{"formula": "WHf₂SiO₈", "sg": "#156", "case": "under 8 GPa pressure", "xc": "r²SCAN", "density of states within about 0.4 eV of the Fermi energy [states/eV per atom]": 0.351}